{"formula": "TiVS2Se2", "sg": "P-3m1", "case": "on the lattice of HfVS2Se2", "xc": "r2SCAN+rVV10", "magnetic moment [μB per atom]": 0.17}